hybrid DFT (HSE06) gives Zn_Hf in HfZrO4 (hafnium zirconate) (Pc) (polar orthorhombic phase, Hf and Zr in alternate (001) planes, charge -1, spin 1/2, about C1 symmetry, nucleus: O with 2 Hf at 2.02 to 2.22 Å and 1 Zr at 2.17 Å, 2.59 Å from the atom with the most spin) (remark: this charge is never the stable one) an isotropic ¹⁷O hyperfine coupling a of -14.1 MHz, an axial ¹⁷O hyperfine coupling b (A∥ = a + 2b) of -12.7 MHz, a quadrupole coupling eQVzz/h of ¹⁷O of 1.85 MHz, a field-gradient asymmetry η of 0.73, a net spin on the atom (in its Voronoi cell) of 0.072 electrons and a net s spin on the atom (in its PAW sphere) of 0.002 electrons.